Computed values

1. gaseous GaMe2(NCMe), name: (acetonitrile)dimethylgallium: ωB97M-V//ωB97X-D3(BJ) (remark: not checked against measurements) adiabatic electron affinity for forming the anion as weakly bound fragments 1.09 eV
2. gaseous NO3, name: the neutral radical of the nitrato ligand: B2GP-PLYP-D3(BJ)//ωB97X-D3(BJ) electron affinity E(optimized neutral) − E(optimized anion) 3.99 eV